| Compound | Symmetry | System | Functional | Remark | Result |
|---|---|---|---|---|---|
| monoclinic Sn4Ag3 | C2/m | - | HSE12s | - | electronic DOS in a window of about ±0.2 eV centered on the Fermi energy 0.340 states/eV per atom |
| trigonal Zr4CN3 | P-3m1 | (11-20) surface, 8.0 Å film | LDA | - | electronic DOS in a window of about ±0.2 eV centered on the Fermi energy 0.604 states/eV per atom |
| orthorhombic OsOCl2 | Immm | - | HSE06+D3(BJ) | - | electronic DOS in a window of about ±0.2 eV centered on the Fermi energy 0.176 states/eV per atom; Fermi velocity averaged over the Fermi surface 10.15 10⁵ m/s |
| tetragonal magnesium silicide | P4/nmm | (100) surface, 6.2 Å film | mBEEF | doubtful | electronic DOS in a window of about ±0.2 eV centered on the Fermi energy 0.606 states/eV per atom |
| orthorhombic W3Ta | Immm | (010) surface, 9.0 Å film | PBEsol | - | electronic DOS in a window of about ±0.2 eV centered on the Fermi energy 0.667 states/eV per atom |
| monoclinic RhTiCoSe4 | Cm | (010) surface, 8.7 Å film | PBEsol | - | electronic DOS in a window of about ±0.2 eV centered on the Fermi energy 0.625 states/eV per atom; spin polarisation of the electronic states near the Fermi level 1.48 %; largest local spin magnetic moment μ_spin 0.559 Bohr magnetons |
| tetragonal Pt3Ir | P4/nmm | (100) surface, 6.9 Å film | HSEsol | - | electronic DOS in a window of about ±0.2 eV centered on the Fermi energy 0.986 states/eV per atom |
| tetragonal GaIn2Mg | I-4m2 | (110) surface, 4.4 Å film | PBEsol | doubtful | electronic DOS in a window of about ±0.2 eV centered on the Fermi energy 0.483 states/eV per atom |
| tetragonal ZrMg | P4/nmm | (100) surface, 9.2 Å film | PBEsol | - | electronic DOS in a window of about ±0.2 eV centered on the Fermi energy 1.056 states/eV per atom |
| Pt2Sn | I4/mmm | (100) surface, 9.8 Å film | HSEsol | - | electronic DOS in a window of about ±0.2 eV centered on the Fermi energy 0.330 states/eV per atom |
| rhombohedral Zn2Au2Pd | R-3m | (10-11) surface, 10.8 Å film | MS0 | - | electronic DOS in a window of about ±0.2 eV centered on the Fermi energy 0.187 states/eV per atom |
| trigonal In6PtSr2 | P-3m1 | - | HSEsol | - | electronic DOS in a window of about ±0.2 eV centered on the Fermi energy 0.453 states/eV per atom |